DFT results

| Formula | Symmetry | Case | Functional | Remark | log₁₀ c_eq (dissolved H atoms per host atom, T = 100 °C) | log₁₀ c_eq (dissolved H atoms per host atom, T = 400 °C) | log₁₀ c_eq (dissolved H atoms per host atom, T = 800 °C) |
|---|---|---|---|---|---|---|---|
| CoSi2 | Fm-3m | interstitial H, under 1 bar of H2, if no compound forms | r2SCAN+rVV10 on rescaled r2SCAN geometries | not checked against measurements | -15.1 | -9.7 | -7.1 |